{"formula": "MgCdSi2P4", "sg": "I-4", "xc": "ensemble Monte Carlo (on r²SCAN's valleys corrected by HSE06)", "drop in electron drift velocity from its peak to its value at twice the peak field [%]": 15, "electron peak velocity v_peak [10⁷ cm/s]": 1.29, "field strength at which the electron drift velocity rises to 90% of its maximum [kV/cm]": 42, "MC-simulated electron mobility μ_n along the applied field [cm²/Vs]": 540, "mean electron energy ⟨E⟩ (F = 100 kV/cm) [eV]": 0.310, "electron ⟨v⟩ over the first 50 nm travelled at F = 100 kV/cm [10⁷ cm/s]": 1.66}
{"formula": "Cu2MgIn2S5", "sg": "Cm", "xc": "ensemble Monte Carlo (on r²SCAN's valleys corrected by HSE06)", "drop in electron drift velocity from its peak to its value at twice the peak field [%]": 24, "electron peak velocity v_peak [10⁷ cm/s]": 1.75, "field strength at which the electron drift velocity rises to 90% of its maximum [kV/cm]": 29, "MC-simulated electron mobility μ_n along the applied field [cm²/Vs]": 920, "field strength at which the electron drift velocity v_d peaks [kV/cm]": 41, "mean electron energy ⟨E⟩ (F = 100 kV/cm) [eV]": 0.656}
{"formula": "Mg2Sn2As3P", "sg": "C2", "xc": "ensemble Monte Carlo (on r²SCAN's valleys corrected by HSE06)", "drop in electron drift velocity from its peak to its value at twice the peak field [%]": 32, "electron peak velocity v_peak [10⁷ cm/s]": 1.86, "field strength at which the electron drift velocity rises to 90% of its maximum [kV/cm]": 9.1, "MC-simulated electron mobility μ_n along the applied field [cm²/Vs]": 2800, "field strength at which the electron drift velocity v_d peaks [kV/cm]": 13, "mean electron energy ⟨E⟩ (F = 100 kV/cm) [eV]": 0.548}
{"formula": "wurtzite zinc selenide", "sg": "P63mc", "xc": "ensemble Monte Carlo (on r²SCAN's valleys corrected by HSE06)", "drop in electron drift velocity from its peak to its value at twice the peak field [%]": 33, "electron peak velocity v_peak [10⁷ cm/s]": 1.81, "field strength at which the electron drift velocity rises to 90% of its maximum [kV/cm]": 22, "MC-simulated electron mobility μ_n along the applied field [cm²/Vs]": 890, "field strength at which the electron drift velocity v_d peaks [kV/cm]": 29, "mean electron energy ⟨E⟩ (F = 100 kV/cm) [eV]": 1.122}
{"formula": "BaYCuSe3", "sg": "Cmcm", "xc": "ensemble Monte Carlo (on r²SCAN's valleys corrected by HSE06)", "drop in electron drift velocity from its peak to its value at twice the peak field [%]": 29, "electron peak velocity v_peak [10⁷ cm/s]": 0.95, "field strength at which the electron drift velocity rises to 90% of its maximum [kV/cm]": 94, "MC-simulated electron mobility μ_n along the applied field [cm²/Vs]": 91, "field strength at which the electron drift velocity v_d peaks [kV/cm]": 120, "mean electron energy ⟨E⟩ (F = 100 kV/cm) [eV]": 0.254}
{"formula": "Na3AlP2", "sg": "Ibam", "xc": "ensemble Monte Carlo (on r²SCAN's valleys corrected by HSE06)", "remark": "with couplings borrowed from higher states", "drop in electron drift velocity from its peak to its value at twice the peak field [%]": 18, "electron peak velocity v_peak [10⁷ cm/s]": 0.95, "field strength at which the electron drift velocity rises to 90% of its maximum [kV/cm]": 190, "MC-simulated electron mobility μ_n along the applied field [cm²/Vs]": 59, "mean electron energy ⟨E⟩ (F = 100 kV/cm) [eV]": 0.056, "electron ⟨v⟩ over the first 50 nm travelled at F = 100 kV/cm [10⁷ cm/s]": 0.52}
{"formula": "thortveitite (scandium disilicate)", "sg": "C2/m", "xc": "ensemble Monte Carlo (on r²SCAN's valleys corrected by HSE06)", "drop in electron drift velocity from its peak to its value at twice the peak field [%]": 6, "electron peak velocity v_peak [10⁷ cm/s]": 0.69, "field strength at which the electron drift velocity rises to 90% of its maximum [kV/cm]": 1200, "MC-simulated electron mobility μ_n along the applied field [cm²/Vs]": 23, "mean electron energy ⟨E⟩ (F = 300 kV/cm) [eV]": 0.060, "electron ⟨v⟩ over the first 50 nm travelled at F = 300 kV/cm [10⁷ cm/s]": 0.39}
{"formula": "chalcopyrite copper gallium sulfide", "xc": "ensemble Monte Carlo (on r²SCAN's valleys corrected by HSE06)", "drop in electron drift velocity from its peak to its value at twice the peak field [%]": 30, "electron peak velocity v_peak [10⁷ cm/s]": 1.745, "field strength at which the electron drift velocity rises to 90% of its maximum [kV/cm]": 27, "MC-simulated electron mobility μ_n along the applied field [cm²/Vs]": 1000, "field strength at which the electron drift velocity v_d peaks [kV/cm]": 38, "mean electron energy ⟨E⟩ (F = 100 kV/cm) [eV]": 0.635}
{"formula": "CdZnGe2As4", "sg": "I-4", "xc": "ensemble Monte Carlo (on r²SCAN's valleys corrected by HSE06)", "drop in electron drift velocity from its peak to its value at twice the peak field [%]": 30, "electron peak velocity v_peak [10⁷ cm/s]": 2.351, "field strength at which the electron drift velocity rises to 90% of its maximum [kV/cm]": 1.3, "MC-simulated electron mobility μ_n along the applied field [cm²/Vs]": 24000, "field strength at which the electron drift velocity v_d peaks [kV/cm]": 1.8, "electron ⟨v⟩ over the first 50 nm travelled at F = 100 kV/cm [10⁷ cm/s]": 6.48}
{"formula": "CdAlSbTe", "sg": "R3m", "xc": "ensemble Monte Carlo (on r²SCAN's valleys corrected by HSE06)", "drop in electron drift velocity from its peak to its value at twice the peak field [%]": 22, "electron peak velocity v_peak [10⁷ cm/s]": 1.33, "field strength at which the electron drift velocity rises to 90% of its maximum [kV/cm]": 6.4, "MC-simulated electron mobility μ_n along the applied field [cm²/Vs]": 2400, "field strength at which the electron drift velocity v_d peaks [kV/cm]": 8.7, "mean electron energy ⟨E⟩ (F = 100 kV/cm) [eV]": 0.557}
{"formula": "CaCdSe2", "sg": "Pmn21", "xc": "ensemble Monte Carlo (on r²SCAN's valleys corrected by HSE06)", "drop in electron drift velocity from its peak to its value at twice the peak field [%]": 31, "electron peak velocity v_peak [10⁷ cm/s]": 1.39, "field strength at which the electron drift velocity rises to 90% of its maximum [kV/cm]": 55, "MC-simulated electron mobility μ_n along the applied field [cm²/Vs]": 260, "field strength at which the electron drift velocity v_d peaks [kV/cm]": 73, "mean electron energy ⟨E⟩ (F = 100 kV/cm) [eV]": 0.674}
{"formula": "CuAu-I ordered InGaAs2", "sg": "P-4m2", "xc": "ensemble Monte Carlo (on r²SCAN's valleys corrected by HSE06)", "drop in electron drift velocity from its peak to its value at twice the peak field [%]": 28, "electron peak velocity v_peak [10⁷ cm/s]": 2.82, "field strength at which the electron drift velocity rises to 90% of its maximum [kV/cm]": 2.1, "MC-simulated electron mobility μ_n along the applied field [cm²/Vs]": 19000, "field strength at which the electron drift velocity v_d peaks [kV/cm]": 3.0, "electron ⟨v⟩ over the first 50 nm travelled at F = 100 kV/cm [10⁷ cm/s]": 7.00}
{"formula": "Be2Ge2AsP3", "sg": "C2", "xc": "ensemble Monte Carlo (on r²SCAN's valleys corrected by HSE06)", "drop in electron drift velocity from its peak to its value at twice the peak field [%]": 9, "electron peak velocity v_peak [10⁷ cm/s]": 1.091, "field strength at which the electron drift velocity rises to 90% of its maximum [kV/cm]": 37, "MC-simulated electron mobility μ_n along the applied field [cm²/Vs]": 660, "mean electron energy ⟨E⟩ (F = 100 kV/cm) [eV]": 0.219, "electron ⟨v⟩ over the first 50 nm travelled at F = 100 kV/cm [10⁷ cm/s]": 1.31}
{"formula": "Sr2CaMoO6", "sg": "P21/c", "xc": "ensemble Monte Carlo (on r²SCAN's valleys corrected by HSE06)", "remark": "with couplings borrowed from higher states", "drop in electron drift velocity from its peak to its value at twice the peak field [%]": 6, "electron peak velocity v_peak [10⁷ cm/s]": 0.81, "field strength at which the electron drift velocity rises to 90% of its maximum [kV/cm]": 650, "MC-simulated electron mobility μ_n along the applied field [cm²/Vs]": 39, "mean electron energy ⟨E⟩ (F = 300 kV/cm) [eV]": 0.068, "electron ⟨v⟩ over the first 50 nm travelled at F = 300 kV/cm [10⁷ cm/s]": 0.573}
{"formula": "Ruddlesden-Popper barium orthostannate", "sg": "I4/mmm", "xc": "ensemble Monte Carlo (on r²SCAN's valleys corrected by HSE06)", "drop in electron drift velocity from its peak to its value at twice the peak field [%]": 18, "electron peak velocity v_peak [10⁷ cm/s]": 1.67, "field strength at which the electron drift velocity rises to 90% of its maximum [kV/cm]": 440, "MC-simulated electron mobility μ_n along the applied field [cm²/Vs]": 81, "mean electron energy ⟨E⟩ (F = 300 kV/cm) [eV]": 0.082, "electron ⟨v⟩ over the first 50 nm travelled at F = 300 kV/cm [10⁷ cm/s]": 1.19}
{"formula": "Ca2ZnP2", "sg": "Cmc21", "xc": "ensemble Monte Carlo (on r²SCAN's valleys corrected by HSE06)", "drop in electron drift velocity from its peak to its value at twice the peak field [%]": 24, "electron peak velocity v_peak [10⁷ cm/s]": 1.92, "field strength at which the electron drift velocity rises to 90% of its maximum [kV/cm]": 54, "MC-simulated electron mobility μ_n along the applied field [cm²/Vs]": 560, "field strength at which the electron drift velocity v_d peaks [kV/cm]": 81, "mean electron energy ⟨E⟩ (F = 100 kV/cm) [eV]": 0.261}
{"formula": "Cu2SiSe3", "sg": "Cc", "xc": "ensemble Monte Carlo (on r²SCAN's valleys corrected by HSE06)", "drop in electron drift velocity from its peak to its value at twice the peak field [%]": 28, "electron peak velocity v_peak [10⁷ cm/s]": 1.52, "field strength at which the electron drift velocity rises to 90% of its maximum [kV/cm]": 9.9, "MC-simulated electron mobility μ_n along the applied field [cm²/Vs]": 1900, "field strength at which the electron drift velocity v_d peaks [kV/cm]": 14, "mean electron energy ⟨E⟩ (F = 100 kV/cm) [eV]": 0.421}
{"formula": "Be2GeSiP4", "sg": "I-4", "xc": "ensemble Monte Carlo (on r²SCAN's valleys corrected by HSE06)", "drop in electron drift velocity from its peak to its value at twice the peak field [%]": 7, "electron peak velocity v_peak [10⁷ cm/s]": 1.23, "field strength at which the electron drift velocity rises to 90% of its maximum [kV/cm]": 27, "MC-simulated electron mobility μ_n along the applied field [cm²/Vs]": 1100, "mean electron energy ⟨E⟩ (F = 100 kV/cm) [eV]": 0.295, "electron ⟨v⟩ over the first 50 nm travelled at F = 100 kV/cm [10⁷ cm/s]": 1.50}
{"formula": "Cd3BeS4", "sg": "I-42m", "xc": "ensemble Monte Carlo (on r²SCAN's valleys corrected by HSE06)", "drop in electron drift velocity from its peak to its value at twice the peak field [%]": 32, "electron peak velocity v_peak [10⁷ cm/s]": 2.00, "field strength at which the electron drift velocity rises to 90% of its maximum [kV/cm]": 69, "MC-simulated electron mobility μ_n along the applied field [cm²/Vs]": 380, "field strength at which the electron drift velocity v_d peaks [kV/cm]": 90, "mean electron energy ⟨E⟩ (F = 100 kV/cm) [eV]": 0.561}
{"formula": "Cu2MgSiSe3S", "sg": "Cm", "xc": "ensemble Monte Carlo (on r²SCAN's valleys corrected by HSE06)", "drop in electron drift velocity from its peak to its value at twice the peak field [%]": 27, "electron peak velocity v_peak [10⁷ cm/s]": 1.51, "field strength at which the electron drift velocity rises to 90% of its maximum [kV/cm]": 27, "MC-simulated electron mobility μ_n along the applied field [cm²/Vs]": 790, "field strength at which the electron drift velocity v_d peaks [kV/cm]": 38, "mean electron energy ⟨E⟩ (F = 100 kV/cm) [eV]": 0.409}
{"formula": "wurtzite-stannite copper cadmium germanium sulfide", "sg": "Pmn21", "xc": "ensemble Monte Carlo (on r²SCAN's valleys corrected by HSE06)", "drop in electron drift velocity from its peak to its value at twice the peak field [%]": 25, "electron peak velocity v_peak [10⁷ cm/s]": 1.60, "field strength at which the electron drift velocity rises to 90% of its maximum [kV/cm]": 22, "MC-simulated electron mobility μ_n along the applied field [cm²/Vs]": 970, "field strength at which the electron drift velocity v_d peaks [kV/cm]": 32, "mean electron energy ⟨E⟩ (F = 100 kV/cm) [eV]": 0.535}
{"formula": "GaGeO3", "sg": "P-31m", "xc": "ensemble Monte Carlo (on r²SCAN's valleys corrected by HSE06)", "drop in electron drift velocity from its peak to its value at twice the peak field [%]": 36, "electron peak velocity v_peak [10⁷ cm/s]": 2.65, "field strength at which the electron drift velocity rises to 90% of its maximum [kV/cm]": 290, "MC-simulated electron mobility μ_n along the applied field [cm²/Vs]": 350, "field strength at which the electron drift velocity v_d peaks [kV/cm]": 420, "mean electron energy ⟨E⟩ (F = 100 kV/cm) [eV]": 0.064}